Formula  Symmetry  Theory  Volume expansion on Na insertion, relative to the empty host [%]  Average voltage for complete sodium deintercalation [V]  Average Na binding energy [eV atom⁻¹]  Decomposition energy after full sodium extraction (negative if stable) [meV per atom]  Voltage averaged over the extraction of all sodium [V]
Na2BaMn(PO4)2  P-3m1, trigonal  r²SCAN+U  17.7  3.20  3.20  -41  3.20
NaMnBO3  C2/c, monoclinic  r²SCAN+U  22.7  2.63  2.63  95  2.63